formula & space group & system & functional & result \\
\hline
NiP₄Rh₃Ru₄ & P-43m & - & HSE06 & GH 64.65 GPa; Hill Young's modulus EH 179.3 GPa; C11 527.1 GPa; C12 132.2 GPa; C44 23.47 GPa; Hill-averaged Poisson ratio 0.387 \\
AlCdSbSe & R3m & ε_biax = -1% in the (0001) plane & optB88-vdW & strain energy 1.749 meV per atom; direction-averaged in-plane stress σip (positive for tension) -0.949 GPa \\
AuCsS₂ & P4/mbm & - & PBEsol & C13 12.82 GPa; C33 113.1 GPa; C44 11.87 GPa; Hill-averaged Poisson ratio 0.286; longitudinal sound velocity vl (polycrystalline) 2.737 km/s; isotropic aggregate VS 1.498 km/s \\
BrCaI₂K & P1 & (001) plane strained biaxially by +3%, remaining dimensions unchanged & PBEsol & wavenumber of the lowest-lying optical phonon at the Brillouin zone centre (negative if imaginary) 29.38 1/cm; orientationally averaged electronic relative permittivity εr,∞ 3.036; orientationally averaged refractive index in the long-wavelength limit 1.742 \\